DFT results

As measured, Na2SeO4 (Fddd) has a density of 3.2 g/cm³. DFT-r2SCAN predicts that orthorhombic Na₂SeO₄ in Fddd has a volumetric mass density of 3.26 g/cm^3, a ΔE vs. competing phases of -137 meV atom⁻¹ and an atomization energy per atom of 3.78 eV/atom.
DFT-r2SCAN gives CaZrNbN3 in P3m1 a volumetric mass density of 6.03 g/cm^3, an atomization energy per atom of 6.34 eV/atom and a density of states at the Fermi energy of 0.184 per eV per atom.
r²SCAN+rVV10 predicts that K2NiF4-type Cs₂CdCl₄ has a volumetric mass density of 3.74 g/cm^3, a ΔE vs. competing phases of -2 meV atom⁻¹ and an atomization energy per atom of 3.17 eV/atom.
DFT-PBEsol gives rhombohedral Li₃PdGa in R3m a volumetric mass density of 4.57 g/cm^3 and a density of states at the Fermi energy of 0.36 per eV per atom.
DFT-r2SCAN gives eta-Cu₂In in P6₃/mmc a volumetric mass density of 9.00 g/cm^3, a ΔE vs. competing phases of 104 meV atom⁻¹, an atomization energy per atom of 3.33 eV/atom and a density of states at the Fermi energy of 0.18 per eV per atom.
DFT-r2SCAN predicts that ZrTcSi in P-62m has a volumetric mass density of 7.51 g/cm^3, a ΔE vs. competing phases of -223 meV atom⁻¹, an atomization energy per atom of 6.49 eV/atom and a density of states at the Fermi energy of 0.30 per eV per atom.
DFT-r2SCAN gives tetragonal HfMo₂O₈ in P4/nnc a volumetric mass density of 5.06 g/cm^3, a ΔE vs. competing phases of 21 meV atom⁻¹ and an atomization energy per atom of 6.20 eV/atom.
DFT-r2SCAN gives monoclinic LuZnF₅ in Cm a volumetric mass density of 5.84 g/cm^3, a ΔE vs. competing phases of 122 meV atom⁻¹ and an atomization energy per atom of 4.95 eV/atom.
DFT-r2SCAN gives Heusler ScPt₂Al a volumetric mass density of 11.98 g/cm^3, a ΔE vs. competing phases of 80 meV atom⁻¹, an atomization energy per atom of 5.93 eV/atom and a density of states at the Fermi energy of 0.42 per eV per atom.
DFT-r2SCAN predicts that TaBeB in P-6m2 has a volumetric mass density of 11.26 g/cm^3, an atomization energy per atom of 6.71 eV/atom and a density of states at the Fermi energy of 0.06 per eV per atom.
rev-vdW-DF2 gives trigonal Hf₂H in P3m1 a volumetric mass density of 12.63 g/cm^3 and a density of states at the Fermi energy of 0.95 per eV per atom.
DFT-r2SCAN predicts that rhombohedral ordered Na₀.₂₅Li₀.₇₅F in R3̄m has a volumetric mass density of 2.78 g/cm^3, a ΔE vs. competing phases of 32 meV atom⁻¹ and an atomization energy per atom of 4.25 eV/atom.
Experimentally, MoO3 (Pnma) has a density of 4.696 g/cm³ (299 K). r²SCAN+D4 gives rhombohedral MoO₃ in R3m a volumetric mass density of 4.23 g/cm^3.
DFT-r2SCAN predicts that trigonal Hg₂SiF₆ in P3m1 has a volumetric mass density of 5.64 g/cm^3 and an atomization energy per atom of 3.66 eV/atom.
DFT-r2SCAN gives rhombohedral CaZnNF in R3̄m a volumetric mass density of 4.52 g/cm^3, a ΔE vs. competing phases of 52 meV atom⁻¹ and an atomization energy per atom of 4.19 eV/atom.
DFT-r2SCAN gives orthorhombic BaAl₂S₄ in Cccm a volumetric mass density of 2.94 g/cm^3, a ΔE vs. competing phases of -44 meV atom⁻¹ and an atomization energy per atom of 4.74 eV/atom.
r²SCAN+rVV10 predicts that trigonal Hg₃SbF₆ in P3̄m1 has a volumetric mass density of 7.17 g/cm^3, a ΔE vs. competing phases of 29 meV atom⁻¹, an atomization energy per atom of 2.84 eV/atom and a density of states at the Fermi energy of 0.12 per eV per atom.
DFT-r2SCAN predicts that NaAsF6 in I4/m has a volumetric mass density of 2.83 g/cm^3 and a ΔE vs. competing phases of 7 meV atom⁻¹.
DFT-r2SCAN predicts that hexagonal Ba₂NiSi₃ in P6̄2m has a volumetric mass density of 4.73 g/cm^3, a ΔE vs. competing phases of 3 meV atom⁻¹, an atomization energy per atom of 4.34 eV/atom and a density of states at the Fermi energy of 0.43 per eV per atom.
DFT-PBEsol gives hexagonal ZrCuSi in P6₃/mmc a volumetric mass density of 6.56 g/cm^3 and a density of states at the Fermi energy of 0.41 per eV per atom.
r²SCAN+rVV10 gives tetragonal Ba₃H₂I₃F in P4/nmm a volumetric mass density of 5.28 g/cm^3, a ΔE vs. competing phases of 0 meV atom⁻¹ and an atomization energy per atom of 3.90 eV/atom.
DFT-r2SCAN gives hexagonal KCuTe in P6₃/mmc a volumetric mass density of 4.45 g/cm^3, a ΔE vs. competing phases of -18 meV atom⁻¹ and an atomization energy per atom of 3.04 eV/atom.
DFT-r2SCAN predicts that orthorhombic NaAuIn₂ in Cmcm has a volumetric mass density of 8.07 g/cm^3, a ΔE vs. competing phases of -45 meV atom⁻¹, an atomization energy per atom of 2.71 eV/atom and a density of states at the Fermi energy of 0.31 per eV per atom.
DFT-r2SCAN gives cubic PdBe₄Cd in F4̄3m a volumetric mass density of 6.54 g/cm^3, a ΔE vs. competing phases of 108 meV atom⁻¹, an atomization energy per atom of 3.58 eV/atom and a density of states at the Fermi energy of 0.15 per eV per atom.